DFT results

PET-OMat-S (machine-learned potential) gives Ru7Nb4Ta3 in #99 a shear modulus (Hill average) of 67.05 GPa, a Young's modulus (Hill average) of 182.6 GPa, an elastic constant C11 of 326.8 GPa, an elastic constant C12 of 146.8 GPa, an elastic constant C13 of 183.0 GPa and an elastic constant C33 of 298.3 GPa.
In the lab, ZnTe (F-43m) shows a shear modulus of 23.5 GPa, a Young's modulus of 61.1 GPa, a C11 of 71.34 GPa (cubic, single crystal, 298 K), a C12 of 40.7 GPa (300 K) and a C44 of 31.2 GPa (cubic). PBE predicts that ZnTe in F-43m has a shear modulus (Hill average) of 22.19 GPa, a Young's modulus (Hill average) of 56.71 GPa, an elastic constant C11 of 62.00 GPa, an elastic constant C12 of 32.76 GPa and an elastic constant C44 of 29.36 GPa.
SevenNet-0 (machine-learned potential) predicts that MnMgSe2 in #141 has a shear modulus (Hill average) of 27.42 GPa, a Young's modulus (Hill average) of 71.79 GPa, a Poisson's ratio (Hill average) of 0.309, a longitudinal speed of sound in a polycrystal of 4.572 km/s, a transverse speed of sound in a polycrystal of 2.404 km/s and an elastic Debye temperature of 291.2 K.
SevenNet-0 (machine-learned potential) predicts that CuPdLi in #74 has a shear modulus (Hill average) of 30.36 GPa, a Young's modulus (Hill average) of 82.77 GPa, a Poisson's ratio (Hill average) of 0.363, a longitudinal speed of sound in a polycrystal of 4.726 km/s, a transverse speed of sound in a polycrystal of 2.190 km/s and an elastic Debye temperature of 294.7 K.
Experimentally, AlAs (F-43m) has a shear modulus of 44 GPa and a Young's modulus of 116 GPa. MACE-MPA-0 (machine-learned potential) gives wurtzite AlAs a shear modulus (Hill average) of 34.47 GPa, a Young's modulus (Hill average) of 91.18 GPa, an elastic constant C11 of 132.6 GPa, an elastic constant C12 of 66.15 GPa, an elastic constant C13 of 53.09 GPa and an elastic constant C33 of 161.3 GPa.
PET-OMat-S (machine-learned potential) predicts that NiPtSi4 in #166 has a shear modulus (Hill average) of 19.82 GPa, a Young's modulus (Hill average) of 56.72 GPa, an elastic constant C11 of 162.0 GPa, an elastic constant C12 of 110.7 GPa, an elastic constant C13 of 130.8 GPa and an elastic constant C33 of 165.3 GPa.
PBEsol gives NbRbS3 in #38 (remark: doubtful) a shear modulus (Hill average) of 18.14 GPa, a Young's modulus (Hill average) of 47.67 GPa, a Poisson's ratio (Hill average) of 0.314, a longitudinal speed of sound in a polycrystal of 4.157 km/s, a transverse speed of sound in a polycrystal of 2.164 km/s and an elastic Debye temperature of 251.5 K.
PET-MAD-S 1.6+D3(BJ) (machine-learned potential) predicts that Ga3InTe4 in #156 has a shear modulus (Hill average) of 17.31 GPa, a Young's modulus (Hill average) of 43.13 GPa, an elastic constant C11 of 69.74 GPa, an elastic constant C12 of 19.85 GPa, an elastic constant C13 of 9.63 GPa and an elastic constant C33 of 45.19 GPa.
LDA predicts that Hg4Te3Se in #215 (remark: doubtful: the k-mesh, or the interpolation on it, may be too coarse) has a shear modulus (Hill average) of 11.99 GPa, a Young's modulus (Hill average) of 33.27 GPa, an elastic constant C11 of 57.75 GPa, an elastic constant C12 of 45.13 GPa, an elastic constant C44 of 18.40 GPa and a Poisson's ratio (Hill average) of 0.388.
EAM (force field) gives PdCo4Fe5 in #123 (remark: doubtful: it relaxed to a cell whose proportions differ from the given one's by over 8%) a shear modulus (Hill average) of 62.03 GPa, a Young's modulus (Hill average) of 167.1 GPa, an elastic constant C11 of 223.2 GPa, an elastic constant C12 of 168.3 GPa, an elastic constant C13 of 167.5 GPa and an elastic constant C33 of 195.1 GPa.
SevenNet-l3i5 (machine-learned potential) gives Ta2LiCsO6 in #225 a shear modulus (Hill average) of 106.6 GPa and a Young's modulus (Hill average) of 268.2 GPa.
rev-vdW-DF2 predicts that ScNaRbCsF6 in #129 has a shear modulus (Hill average) of 25.44 GPa, a Young's modulus (Hill average) of 62.87 GPa, an energy relative to the F-43m order of -4.112 meV/atom, a Poisson's ratio (Hill average) of 0.235, a longitudinal speed of sound in a polycrystal of 4.324 km/s and a transverse speed of sound in a polycrystal of 2.543 km/s.
PET-OMat-S (machine-learned potential) predicts that BiRu2AlO6 in R3 has a shear modulus (Hill average) of 42.66 GPa, a Young's modulus (Hill average) of 119.0 GPa, an elastic constant C11 of 270.0 GPa, an elastic constant C12 of 162.4 GPa, an elastic constant C13 of 164.0 GPa and an elastic constant C33 of 202.4 GPa.
MACE-MPA-0 (machine-learned potential) predicts that Ga2V in #180 has a shear modulus (Hill average) of 43.33 GPa, a Young's modulus (Hill average) of 116.3 GPa, an elastic constant C11 of 199.7 GPa, an elastic constant C12 of 91.04 GPa, an elastic constant C13 of 69.15 GPa and an elastic constant C33 of 252.7 GPa.
Experimentally, Au (Fm-3m) has a shear modulus of 28 GPa (fcc, 293 K), a Young's modulus of 80 GPa (fcc, 293 K), a C11 of 192.5 GPa (fcc, single crystal, 300 K), a C12 of 158 GPa (fcc, single crystal), a C44 of 42 GPa (cubic, single crystal, 296.5 K) and a Poisson's ratio of 0.42 (fcc). MACE-MPA-0 (machine-learned potential) predicts that Au has a shear modulus (Hill average) of 19.48 GPa, a Young's modulus (Hill average) of 55.76 GPa, an elastic constant C11 of 151.0 GPa, an elastic constant C12 of 127.3 GPa, an elastic constant C44 of 27.17 GPa and a Poisson's ratio (Hill average) of 0.431.
SevenNet-l3i5 (machine-learned potential) predicts that WNb2Mo3Co7 in R3m has a shear modulus (Hill average) of 87.39 GPa, a Young's modulus (Hill average) of 233.2 GPa, an elastic constant C11 of 361.7 GPa, an elastic constant C12 of 165.1 GPa, an elastic constant C13 of 162.9 GPa and an elastic constant C33 of 403.2 GPa.